DFT results

Task: estimate the PET-OMat-S (machine-learned potential) result for As2 Ga3 P1 (C2/c, no. 15) (remark: doubtful).
Answer: energy difference ΔE with respect to the C2/m arrangement having 56% dissimilar-atom pairs 0.600 meV/atom